r2SCAN+U run on Mn2IrO6 (P321, trigonal) finished: maximum local moment m_max = 3.36 μ_B, volume magnetization μ_0M = 0.64 T, magnitude of the spin polarisation P at the Fermi energy = 100 %, lowest energy among non-FM spin configurations, referenced to FM = 73 meV per magnetic atom
DFT-r2SCAN run on Gd2Mo3O12 (Pba2) (remark: the magnetic order is undecided) finished: maximum local moment m_max = 6.86 μ_B, volume magnetization μ_0M = 0.00 T, lowest energy among non-FM spin configurations, referenced to FM = 0.0 meV per magnetic atom
DFT-r2SCAN run on Fe9Ni2Pt5 (P4/mmm, tetragonal) finished: maximum local moment m_max = 3.17 μ_B, volume magnetization μ_0M = 1.71 T, magnitude of the spin polarisation P at the Fermi energy = 57 %, lowest energy among non-FM spin configurations, referenced to FM = 48 meV per magnetic atom
DFT-r2SCAN run on TiFe2Zn (Fm-3m, cubic) finished: maximum local moment m_max = 2.75 μ_B, volume magnetization μ_0M = 0.84 T, magnitude of the spin polarisation P at the Fermi energy = 30 %
r2SCAN+rVV10 run on Ga3CrTe6 (R-3m, rhombohedral) finished: maximum local moment m_max = 3.43 μ_B, volume magnetization μ_0M = 0.13 T, magnitude of the spin polarisation P at the Fermi energy = 55 %, lowest energy among non-FM spin configurations, referenced to FM = 6 meV per magnetic atom
DFT-r2SCAN run on GdAlO3 (R-3c, rhombohedral) finished: maximum local moment m_max = 6.87 μ_B, volume magnetization μ_0M = 0.00 T, lowest energy among non-FM spin configurations, referenced to FM = -2.3 meV per magnetic atom; vs experiment: GdAlO3 (Pnma): ordered moment 6.1 μB (for Gd, below 0.83 of the Néel temperature, neutron diffraction)
r2SCAN+U run on inverse spinel NiMn2O4 (P4122, tetragonal) finished: maximum local moment m_max = 3.94 μ_B, volume magnetization μ_0M = 0.94 T, lowest energy among non-FM spin configurations, referenced to FM = -40 meV per magnetic atom; vs experiment: NiMn2O4 (Fd-3m): saturation moment per atom 0.0943 μB (cation distribution parameter y = 0.80)
r2SCAN+U run on Fe2MoO6 (Cc, monoclinic) finished: maximum local moment m_max = 3.91 μ_B, volume magnetization μ_0M = 0.00 T, lowest energy among non-FM spin configurations, referenced to FM = -132 meV per magnetic atom
r2SCAN+rVV10 run on Cu2HfRuS5 (I-4, tetragonal) (remark: the magnetic order is undecided) finished: maximum local moment m_max = 0.14 μ_B, volume magnetization μ_0M = 0.01 T, magnitude of the spin polarisation P at the Fermi energy = 3 %, lowest energy among non-FM spin configurations, referenced to FM = 0.0 meV per magnetic atom
r2SCAN+U+rVV10 run on Fe7Te2I10 (C2/m) (remark: the magnetic order is undecided) finished: maximum local moment m_max = 3.64 μ_B, volume magnetization μ_0M = 0.07 T, lowest energy among non-FM spin configurations, referenced to FM = -40 meV per magnetic atom
r2SCAN+U run on BiMnO3 (P21/c, monoclinic) finished: maximum local moment m_max = 4.00 μ_B, volume magnetization μ_0M = 0.77 T, lowest energy among non-FM spin configurations, referenced to FM = 56 meV per magnetic atom; vs experiment: BiMnO3 (monoclinic perovskite, C2): ordered moment 3.2 μB (for Mn, 20 K, neutron powder diffraction); BiMnO3 (perovskite): saturation moment per atom 0.72 μB
r2SCAN+rVV10 run on CuCo2Se3 (Pnma, orthorhombic) finished: maximum local moment m_max = 2.08 μ_B, volume magnetization μ_0M = 0.00 T, magnitude of the spin polarisation P at the Fermi energy = 0.00 %, lowest energy among non-FM spin configurations, referenced to FM = -129 meV per magnetic atom
r2SCAN+U run on Sr2MoO4 (Pccn, orthorhombic) finished: maximum local moment m_max = 1.01 μ_B, volume magnetization μ_0M = 0.00 T, lowest energy among non-FM spin configurations, referenced to FM = -85 meV per magnetic atom
DFT-r2SCAN run on LaAgFe2O6 (R32, rhombohedral) finished: maximum local moment m_max = 3.16 μ_B, volume magnetization μ_0M = 0.84 T, magnitude of the spin polarisation P at the Fermi energy = 16 %, lowest energy among non-FM spin configurations, referenced to FM = 33 meV per magnetic atom
r2SCAN+U run on PrCuO3 (R-3c, rhombohedral) (remark: 4f moments left out) finished: maximum local moment m_max = 0.80 μ_B, volume magnetization μ_0M = 0.00 T, lowest energy among non-FM spin configurations, referenced to FM = -195 meV per magnetic atom
DFT-r2SCAN run on hexagonal CoSe finished: maximum local moment m_max = 1.53 μ_B, volume magnetization μ_0M = 0.52 T, magnitude of the spin polarisation P at the Fermi energy = 6 %, lowest energy among non-FM spin configurations, referenced to FM = 12.7 meV per magnetic atom